DFT results

Within PBEsol, Ru3RhSn8 (P422) (+2% biaxial strain in the (100) plane) is found to have a unit-cell edge length c of 5.807 Å, a density of 9.499 g/cm3, a nearest-neighbor distance averaged over all atoms of 2.780 Å, a smallest first-neighbour distance of tin of 2.770 Å, a distance from tin to the furthest atom in its first coordination sphere of 3.628 Å and a strain along the (100) plane normal of -1.448 %.
Within r2SCAN+rVV10, AlGeTe3 (C2/m) (remark: doubtful) is found to have a CBM effective mass of 0.34 m_0.
Within DSH, Cs3TaO2S2 (Imm2) is found to have a theoretical minimum vertical band gap of 5.650 eV.
Within SevenNet-l3i5 (machine-learned potential), TiNiPt3 (Cm) is found to have a polycrystalline transverse sound velocity of 1.871 km/s and a θ$_D$^el of 257.2 K.
Within PBEsol, Sc$_2$ZnSnO$_6$ (R3) (uniaxially strained by -1% along [0001]) is found to have a theoretical minimum vertical band gap of 3.095 eV.
Within RPA@r2SCAN, CoCu$_2$Sn$_2$ (P$\bar{6}$m2) is found to have a formation enthalpy of -0.06 eV per atom.
Within r2SCAN, B$_2$PSb (R3m) ((0001) biaxial strain, ε = +1.5%) is found to have a lowest zone-center optical phonon frequency (negative if imaginary) of 156.0 cm^-1, an average κ$_L$ at 300 K of 113.5 W m-1 K-1, a κ$_L$ (⊥ c, 300 K) of 118.4 W m-1 K-1, a lattice contribution to the c-axis thermal conductivity at 300 K of 103.7 W m-1 K-1 and a directionally averaged lattice thermal conductivity at 300 K without isotope scattering of 129.0 W m-1 K-1.
Within r2SCAN, Ca$_4$Cu$_3$AuGa$_2$ (Cm) is found to have a volume per atom of 21.1 A^3/atom.
Sr$_2$CaI$_6$ (P$\bar{6}$2m) was studied in r2SCAN, where its average high-frequency dielectric constant equals 4.343, its long-wavelength index of refraction (isotropic average) equals 2.084 and its Δn (n$_e$ − n$_o$) equals -0.030.
Within PBEsol, Zn$_5$S$_3$SeTe (R3m) (remark: doubtful) is found to have a lattice contribution to the c-axis thermal conductivity at 300 K of 6.266 W m-1 K-1.
Within mBEEF, HfTa5Sn2 (P-4m2) is found to have a formation enthalpy of -0.08 eV per atom.
B2 ScCu was studied in PBEsol, where its B$_0$ equals 98 GPa.